Calculated properties

| Formula | System | Theory | Vacuum work function [eV] |
|---|---|---|---|
| HfPd2In | (110)-cut slab, about 10 Å thick, with Mg for the outermost In | DFT-PBEsol | 4.15 |